First-principles data

the bond-breaking step CH3OH* → CH3O* + hydrogen adatom on iridium (211) with a preadsorbed CO density of 9.1 nm⁻² (supercell area of 1.09 nm²) was studied in optB88-vdW//rev-vdW-DF2 (remark: not checked against measurements), where its ΔrE for separately adsorbed species equals 0.47 eV.
CH3NH* dissociation to CH3N* and H* on Mo/Si-terminated t-MoSi2(110) was studied in r2SCAN+rVV10//rev-vdW-DF2 (remark: not checked against measurements), where its ΔrE for separately adsorbed species equals -0.45 eV.
Within rev-vdW-DF2//r2SCAN+rVV10, the reaction CH3* + H* → CH4(g) (recombinative desorption) at two top atoms that face each other across a trough (Al-CH3 and Sb-H) on otherwise adsorbate-free AlSb(110) surface (1.61 nm² supercell) (remark: not checked against measurements) is found to have a reaction energy including product desorption of -0.55 eV, a ΔE(ads. products), pre-desorption reaction energy of -0.70 eV and an energy required to desorb the gaseous product of 0.15 eV.
*Al(CH2CHCH2)(C2H5)2 → *Al(C2H5)2 + *CH2CHCH2 on the Al-terminated (100) facet of NiAl was studied in optB88-vdW//rev-vdW-DF2 (remark: this method puts whole depositions too far uphill), where its ΔrE for separately adsorbed species equals -0.58 eV.
The reaction Si-O + H2 → Si-H + H-O of one molecule with one Si-O bond in La2Si2O7 glass (lowest among the bonds of this kind examined) was studied in r2SCAN on r2SCAN+rVV10 geometries (remark: the same calculation in r2SCAN+rVV10 missed its lab check on reaction energies; a learned potential made the glass; the search is unsure in glasses with a metal), where its E(product) − E(empty glass) − E(free molecule) equals 0.50 eV.
The reaction Zn-O + CH3OH → Zn-OCH3 + H-O of one molecule with one Zn-O bond in InGaZnO4 glass (at one 1.99 Å bond picked for a low product, with the attacked Zn bonded to 5 O, and the leaving O to 1 Ga, 2 Zn and 1 In at angles of 88°, 104° and 137° to the bond) was studied in r2SCAN+rVV10 (remark: this method missed its lab check on reaction energies; a learned potential made the glass; other bonds change too; the search is unsure in glasses with a metal; the molecule splits at another bond first; the attacked bond doesn't fully break), where its E(product) − E(empty glass) − E(free molecule) equals 0.08 eV.
Within RPBE//r2SCAN+rVV10, the etch step Cl(g) → Cl (on its neighbour Si), with none of the surface's bonds parted (the first reaction of Cl• near the Si-Si back bond of (*Ge)(*GeCl)(*Si)SiCl) on Si0.5Ge0.5(100)-(2×1), with one Cl on each dimer atom (1.22 nm² cell) (remark: not checked against measurements; its electronic state is in doubt; one random arrangement of the alloy; without the halogen atom's spin-orbit coupling) is found to have an E(product) − E(separated reactants) of -0.97 eV.
Within r2SCAN+rVV10, the reaction Si-O + H2 → Si-H + H-O of one molecule with one Si-O bond in a-SiO2 with a low mass density (representative scissile bond of 1.61 Å, attacked Si center 4-fold coordinated by O, departing O 2-fold by Si with a bond angle of 146°) (remark: this method missed its lab check on reaction energies; the glass is a bond-switching model; the attacked bond doesn't fully break) is found to have an E(product) − E(empty glass) − E(free molecule) of 1.71 eV.
The reaction B-O + HCl → B-Cl + H-O of one molecule with one B-O bond in borosilicate glass with four B to 15 Si (modelled as Si30B8O72) (lowest found in a search over such bonds) was studied in PBE0-D3(BJ) on r2SCAN+rVV10 geometries (remark: the same calculation in r2SCAN+rVV10 missed its lab check on reaction energies; the glass is a bond-switching model), where its E(product) − E(empty glass) − E(free molecule) equals -0.43 eV.
the elementary step *SiCH2CHCH2 → *CH2CHCH2 + *Si on the Co/Si-terminated (110) facet of CoSi2 was studied in rev-vdW-DF2 (remark: not checked against measurements), where its ΔrE for separately adsorbed species equals 0.20 eV.
the reaction CH2CCHCO* → CHCCHCO* + H* on Al/Ru-terminated RuAl(110) was studied in r2SCAN+rVV10//rev-vdW-DF2 (remark: not checked against measurements; the slab's lower magnetic state isn't used), where its ΔrE for separately adsorbed species equals -0.71 eV.
Within r2SCAN+rVV10//rev-vdW-DF2, the reaction SiH2Cl2* → SiH2Cl* + Cl* on Si-terminated TaSi2(10-12) precovered with 9.2 Cl per nm² (supercell area of 1.53 nm²) (remark: not checked against measurements; the surface itself rearranges; the layer rearranges into a lower form than its reference; it may split as it lands; the layer rearranges into a higher form than its reference, and a lower one may exist; an adsorbed state may be short-lived; the layer has a lower arrangement that the search missed; may include a further rebuilding of the surface; the layer is metastable) is found to have a ΔrE for separately adsorbed species of 1.46 eV.
SiHI2* → SiI2* + H* on N-precovered, Si-terminated Mo3Si(110) (14.8 N/nm²) (supercell area of 1.35 nm²) was studied in rev-vdW-DF2 (remark: not checked against measurements; the surface itself rearranges; the layer rearranges into a lower form than its reference; the layer has a lower arrangement that the search missed; may include a further rebuilding of the surface; the products may have a lower form, or attract), where its ΔrE for separately adsorbed species equals 0.40 eV.
Within rev-vdW-DF2, the formation of NH2NH* and H* from N2H4* on the Rh(211) slab with EtCp preadsorbed at a surface density of 1.7 nm⁻² (supercell area of 1.78 nm²) (remark: not checked against measurements) is found to have a ΔrE for separately adsorbed species of -0.38 eV.
AlBr2Cl* → AlBrCl* + Br* over the clean Al-terminated D023-ZrAl3(110) surface was studied in rev-vdW-DF2 (remark: this method puts whole depositions too far uphill), where its ΔrE for separately adsorbed species equals -0.09 eV.
Ni(tmeda)Cl2* + AlCl2* -> Ni(tmeda)Cl* + AlCl3* on the Al-terminated (10-11) surface of Ni2Al3 (tmeda: tetramethylethylenediamine) was studied in optB88-vdW//rev-vdW-DF2 (remark: this method puts whole depositions too far uphill), where its ΔrE for separately adsorbed species equals -0.70 eV.
The etch step F(g) → F (on the site's own Si), with the surface's Si-Si parted (the first reaction of F• near the Si-Si dimer bond of (*Si)2(*SiF)SiF; biaxially strained by -2%) on Si(100)(2×1) with two F atoms per dimer (one on each Si) (cell area 1.14 nm²) was studied in HSE06-D3(BJ)//r2SCAN+rVV10 (remark: not checked against measurements), where its E(product) − E(separated reactants) equals -3.44 eV.
Within PBE0-D3(BJ) on r2SCAN+rVV10 geometries, the reaction Mg-O + NH3 → Mg-NH2 + H-O of one molecule with one Mg-O bond in MgSiO3 glass (one site picked for a low TS, d(Mg–O) = 1.97 Å, CN(attacked Mg) = 4 O, CN(leaving O) = 1 Si + 2 Mg, angles to the bond at O = 91°, 141°) (remark: the same calculation in r2SCAN+rVV10 missed its lab check on reaction energies; a learned potential made the glass; other bonds change too; the search is unsure in glasses with a metal; the attacked bond doesn't fully break) is found to have an E(product) − E(empty glass) − E(free molecule) of -0.35 eV.
Within r2SCAN on r2SCAN+rVV10 geometries, the reaction Si-O + H2S → Si-SH + H-O of one molecule with one Si-O bond in amorphous HfSiO4 (at one 1.66 Å bond picked as typical, with the attacked Si bonded to 4 O, and the leaving O to 1 Si and 2 Hf at angles of 100° and 101° to the bond) (remark: the same calculation in r2SCAN+rVV10 missed its lab check on reaction energies; a learned potential made the glass; other bonds change too; the search is unsure in glasses with a metal) is found to have an E(product) − E(empty glass) − E(free molecule) of 1.81 eV.
Within RPBE//rev-vdW-DF2, the reaction SiI* → I* + Si* on Si/Ti-terminated Ti5Si3(0001) (remark: not checked against measurements; the program warned about an electronic state) is found to have a ΔrE for separately adsorbed species of -1.20 eV.
Within ωB97M-V//r2SCAN+rVV10, the ligand transfer O* + COF2 → O-COF* + F*, which hands F to a top Al atom (originally bonded to 3 O) on bare amorphous Al2O3 (1.11 nm² cell) (remark: not checked against measurements; a halogen has also taken the site of a surface O; one patch of a glass that a learned potential made) is found to have a reaction energy from the separated reactants to the product, at the best site found of -3.16 eV.
The reaction F* + H* → HF(g) (recombinative desorption) at neighbouring atoms of two dimers in one row (Ge-F and Ge-H) on otherwise bare Ge(001)-(2×1) (2.56 nm² supercell) was studied in RPBE//r2SCAN+rVV10 (remark: not checked against measurements), where its reaction energy including product desorption equals 0.82 eV, its ΔE(ads. products), pre-desorption reaction energy equals 0.92 eV and its energy required to desorb the gaseous product equals -0.11 eV.
Within RPBE//r2SCAN+rVV10, the reaction CH3* + H* → CH2* + H2(g) (elimination from an adsorbed fragment; the group's H leaves with the other site's H) at the two atoms of one dimer (Si-CH3 and Si-H) on otherwise H-passivated 3C-SiC(001)-2×1 (1.52 nm² supercell) (remark: not checked against measurements; a structure isn't fully relaxed; its electronic state is in doubt) is found to have a reaction energy including product desorption of 3.14 eV and an energy required to desorb the gaseous product of -0.03 eV.
Within PBE0-D3(BJ) on r2SCAN+rVV10 geometries, the reaction Hf-O + H2S → Hf-SH + H-O of one molecule with one Hf-O bond in amorphous HfO2 (at one 2.48 Å bond picked as typical, with the attacked Hf bonded to 7 O, and the leaving O to 3 Hf at angles of 96° and 138° to the bond) (remark: the same calculation in r2SCAN+rVV10 missed its lab check on reaction energies; a learned potential made the glass; other bonds change too; the search is unsure in glasses with a metal; the molecule falls apart with no barrier; the attacked bond doesn't fully break; includes a lasting rearrangement of the glass) is found to have an E(product) − E(empty glass) − E(free molecule) of 1.87 eV.